Computed values

CdHgSe2 (space group P-4m2), at 8 GPa; Stillinger-Weber (force field); atomic volume 25 Å³ per atom